DFT results

## F-43m InAs host with cadmium incorporated at 3.7% of the indium lattice positions (6.6×10²⁰ cm⁻³), periodic doping, neutral charge state, lattice vectors held at pristine r2SCAN+rVV10 values, SOC off
TASK on r2SCAN geometries results
remark: the same calculation in HSE06 missed its lab check
energy upshift ΔE of the fundamental absorption edge: 0.385 eV
hole conductivity effective mass: 0.473 m_0
unscreened plasma frequency: 1.39 eV

## gas-phase ion-pair formation e⁻ + As(OMe)2 → As(OMe)⁻ + OCH3⁺ (rearranged) + e⁻
CCSD(T)//ωB97X-D3(BJ) results
remark: not checked against measurements
reaction threshold energy from thermochemistry at 0 K: 9.33 eV

## tetragonal Sn2Sc (I41/amd, #141), r²SCAN geometry
HSE06 results
ρλ along the a axis at constant λ: 13.1 ×10⁻¹⁶ Ω m²
resistivity–mean free path product for transport along c, constant-λ approximation: 33.1 ×10⁻¹⁶ Ω m²
resistivity scaling figure of merit ρλ (constant-λ approximation, from orientation-averaged σ): 16.4 ×10⁻¹⁶ Ω m²

## amorphous 2:3:1 indium-gallium-zinc oxide, O atom (bonded to 3 In; 3.29 Å from the defect) at an O vacancy holding one H (charge +1; as H on metal; the missing O was bonded to 2 In, 1 Ga and 1 Zn; nearest metals Ga at 1.8 Å, In at 2.1 Å, Zn at 2.5 Å, In at 2.5 Å and In at 3.6 Å)
LAK on r2SCAN geometries results
remark: such values missed their lab check; a learned potential made the glass
C_Q(¹⁷O): -4.49 MHz